Computed values

Task: estimate the GGA-PBEsol result for F substituting for O (next to 2 Ta) in YTaO4 in P21 (6.25% F).
Answer: length of lattice vector a 5.179 angstrom, unit-cell edge length b 5.208 angstrom, c 5.332 angstrom, average distance from the impurity site to the 2 nearest atoms 2.153 angstrom and relative variation of the volume per atom 1.179 %

Q: What does Stillinger-Weber (force field) give for tetragonal Cd2TeSe in P-4m2, #115?
A: The average volume per atom is 30.7 Å^3/atom.

Task: estimate the GGA-PBE result for triclinic SiGe3As4O2 in P1, #1 (remark: doubtful: it includes the strain energy of another functional's geometry).
Answer: ΔH_mix relative to Si2As2O (Cmc21) and Ge2As2O (Cmc21) -3.902 meV/atom

Q: What does WC give for triclinic ScInSiGeO7 in P1, #1?
A: The average volume per atom is 12.3 Å^3/atom.